{"compound": "MgAl2SnO6", "space_group": "R3", "system": "+0.5% biaxial strain in the (0001) plane", "method": "DFT (LDA)", "theoretical band gap [eV]": 3.29}
{"compound": "InZnAgZr", "space_group": "P4mm", "method": "DFT (LDA)", "theoretical band gap [eV]": 0.00}
{"compound": "WTe3Se8", "space_group": "R-3m", "system": "at 1 GPa", "method": "r2SCAN+rVV10", "theoretical band gap [eV]": 0.00}
{"compound": "VNbMgO2F8", "space_group": "Cm", "method": "DD-r2SCANH", "theoretical band gap [eV]": 7.80}